DFT results

CuK2F4 [Cmce, No. 64] by r2SCAN → density 3.35 g/cm³, energy above competing phases -6 meV/atom, cohesive energy 3.86 eV/atom [experimental value: CuK2F4 (I4/mmm): density 3.29 g/cm³]
Mn3NaO4 [C2/m, No. 12] by r2SCAN → formation energy -1.94 eV per atom
V2MnO7 [R-3, No. 148] by r2SCAN+U → formation energy -2.15 eV per atom
BePdF6 [P1] by r2SCAN → formation energy -2.14 eV per atom